DFT-r2SCAN run on Ag₂Pt₇ in P3̄1m finished: computed bandgap energy = 0.0 eV
DFT-r2SCAN run on (001)-oriented Cr₂V₃ surface in I4/mmm, d_slab = 21.8 Å finished: computed bandgap energy = 0.0 eV